First-principles data

Compound  System  Method  Remark  Electromechanical coupling coefficient k_t² [%]
Ga and Gd co-doped wurtzite AlN (4.17% and 4.17% of cation sites, respectively)  stress-free, one quasi-random Al44Ga2Gd2N48 cell  r2SCAN+rVV10  this method missed its lab check  6.8
w-ZnS:Mg with Mg at 4.17% of cation sites  stress-free, one quasi-random Zn46Mg2S48 cell  LDA  not checked against measurements  0.4